GGA-PBEsol run on niobium (P6_3/mmc, no. 194), substitutional vanadium (16-fold site), 1 in 36 finished: ΔE_sub = 1.12 eV
r²SCAN run on Cs2PbPdCl6 (Fm-3m, no. 225), Cu_Pd, 1 in 4 (remark: doubtful) finished: ΔE_sub = -1.31 eV